C8H7IO3 in P-1, triclinic
functional: r²SCAN+rVV10
distance between the nearest hydrogen and oxygen atoms: 0.98 Å
distance between the nearest carbon and hydrogen atoms: 1.08 Å
distance between the nearest carbon and oxygen atoms: 1.22 Å
dNN(C–C): 1.39 Å
distance between the nearest carbon and iodine atoms: 2.10 Å

SmPd2Ga in Pnma, orthorhombic
functional: r²SCAN
Fermi-level DOS projected onto Sm 5d orbitals (per eV per Sm atom): 0.60
Fermi-level DOS projected onto Pd 4d orbitals (per eV per Pd atom): 0.19
Fermi-level DOS projected onto Ga 4s orbitals (per eV per Ga atom): 0.059
Fermi-level DOS projected onto Ga 4p orbitals (per eV per Ga atom): 0.63

CsMnPuS3 in Cmcm, orthorhombic
functional: r²SCAN+rVV10 shifted to the HSE06 gap
calculated onset–gap separation (E_onset − E_gap): 0.64 eV
direct absorption edge (α = 10 μm⁻¹): 2.76 eV
absorption coefficient at 589 nm from direct transitions: 0.00 per μm
limiting efficiency of a 0.5-micrometre-thick solar cell based on the direct absorption spectrum: 10.1 %

LaRhPtGa2 in P4/nmm, tetragonal
functional: r²SCAN
ρλ product along the least favorable axis: 32.0 ×10⁻¹⁶ Ω m²